[RPBE on rescaled PBEsol geometries] Ru (ruthenium) (space group P6₃/mmc), W solute atom at the (0001) surface, dense-packed B step with triangular microfacets, non-reconstructed (011̄9) vicinal with an A-B-A-B step sequence and 10.5 Å mean step spacing, hcp-site W_ad on the terrace, one every 8.1 Å of step: local magnetic moment on W = 0.0 μ_B
[HSE06 on r²SCAN geometries] In-Ga-Zn oxide (amorphous, 1:3:2 metal atomic ratio), O atom (bonded to 2 In, 1 Ga and 1 Zn; 3.36 Å from the defect) at interstitial H (charge -1; as H on metal; nearest metals Zn at 1.6 Å, Ga at 1.9 Å, Ga at 2.7 Å, Zn at 2.7 Å and Zn at 3.6 Å) (remark: such values missed their lab check; a learned potential made the glass; usually not the lowest form at this charge): ¹⁷O quadrupole coupling constant (C_Q) = 3.50 MHz
[r2SCAN] O-site C with added H close to the a-Al₂O₃/a-InGaZn₄O₇ interface, at a depth of 0.3 Å in amorphous Al₂O₃ from interface 1 (remark: one site in one model; one charge is only metastable; the passivant doesn't stay bonded at the defect; a nearby site is lower; a lower state of another sort isn't counted; includes a wider rearrangement of the stack; an unsure charge correction; the same calculation in HSE06 missed its lab check): ε(+7/+6) − E_VBM, a-InGaZn₄O₇ = 1.59 eV
[DD-PBE0 on HSE06 geometries] cassiterite (tin dioxide), mercury dopant on a tin site (Hg_Sn), charge +1, spin 1/2, about C2h symmetry, nucleus: O with 2 Sn at 2.03 to 2.04 Å and 1 Hg at 2.21 Å, with the most spin, mean of 2 alike: ¹⁷O isotropic hyperfine coupling constant = -57.7 MHz, ¹⁷O anisotropic HFCC A_aniso (A∥ = A_iso + 2A_aniso) = -49.6 MHz, oxygen-17 quadrupole coupling constant (QCC) = 8.88 MHz, spin density integrated over the atom's Voronoi cell = 0.303 electrons